Computed values

* TiSnPtSe6 (titanium tin platinum selenide) in Cm: r²SCAN+D3(BJ) (remark: doubtful) electron band mass 1.28 m_e
* KInO2 (potassium indium oxide) in P63/mmc: DFT (LDA) electron band mass 0.31 m_e
* Rb2ZrCl2Br4 in C2/m: DFT (LDA) (remark: doubtful) electron band mass 1.88 m_e
* Ga4AlAs4N in P1: DFT (PBEsol) electron band mass 0.05 m_e
* RhSc3S6 (rhodium scandium sulfide) in R-3: DFT (LDA) electron band mass 0.92 m_e
* MgMn2O8 (magnesium manganese oxide) in P-3m1: mTASK electron band mass 3.40 m_e
* SOBr2 in P21/m: r²SCAN+D3(BJ) electron band mass 2.07 m_e
* KMgVO4 (potassium magnesium vanadium oxide) in Cmcm: DFT (PBEsol) electron band mass 4.72 m_e
* CsRb2Au3Sb2 (cesium rubidium gold antimonide) in R-3m: DFT (LDA) electron band mass 0.15 m_e
* In5Ga2P3As4 in R3m: hybrid DFT (HSE06) electron band mass 0.06 m_e
* ScTeBr in C2/m: BEEF-vdW electron band mass 1.44 m_e
* CaMgSe2 in P4/mmm: DFT (LDA) electron band mass 0.27 m_e
* Li-Zr-Ir-Pb compound LiZrIrPb in F-43m: vdW-DF-cx electron band mass 1.17 m_e
* NaCuC2 (sodium copper carbide) in P4/mmm: DFT (r2SCAN) electron band mass 0.34 m_e
* La2O2Te in P-3m1: DFT (PBEsol) electron band mass 0.70 m_e
* SrCdO2 (strontium cadmium oxide) in R-3m: mTASK electron band mass 0.34 m_e
* Li2RbPSe4 in I-42m: r²SCAN+D4 electron band mass 0.57 m_e
* In5AsSb4 in Cm: HISS+SOC electron band mass 0.03 m_e
* RbAgZrF6 (rubidium silver zirconium fluoride) in P312: TASK electron band mass 1.50 m_e
* Cu2ZnI4 in P-42m: revTPSS (remark: doubtful) electron band mass 0.24 m_e
* MgAl2SnAs4 (magnesium aluminum tin arsenide) in I-42m: TM electron band mass 0.37 m_e
* In3Ga2P5 in R3m: DFT (r2SCAN) electron band mass 0.10 m_e
* AgZnSbO4 in I-4: hybrid DFT (HSE06) electron band mass 0.35 m_e
* Li3NbSeTe3 in R3m: DFT (PBEsol) (remark: doubtful: the gap is so narrow that the bands may be inverted) electron band mass 0.43 m_e